Calculated properties

| crystal | symmetry | case | functional | surface energy [J/m²] |
|---|---|---|---|---|
| HoNiAl (21-31) surface | #189 | no spin | r²SCAN | 1.6 |
| MAX-phase Ti2GeC (10-11) surface | - | - | r²SCAN | 2.1 |
| Mn2ZnN (011) surface | #63 | - | r²SCAN | 1.2 |
| PbI2Cl2 | C2/c | (31-1) surface | r2SCAN+rVV10 | 0.1 |